An In atom (bonded to 5 O at 2.06 to 2.20 Å) in InGaZnO4 (amorphous, low density, 5.24 g/cm³) (defect-free, quenched sample 6) was studied in r²SCAN with semicore states (remark: such values missed their lab check, which had only other elements; a learned potential made the glass), where its ¹¹⁵In C_Q equals -97 MHz.